GGA-PBEsol gives MoLu3O6 (space group R-3) (same cell size and shape as Y3MoO6) a magnetic moment of 0.3 Bohr magnetons per atom.
r²SCAN gives PbSiC (space group P-3m1) a lowest optical phonon frequency at Γ (imaginary shown as negative) of -26.69 cm-1.